DFT results

r2SCAN gives the tetragonal YMnCo<sub>4</sub>(1 0 3) surface [I-4m2, tetragonal] a surface energy σ of 1.96 J m-2.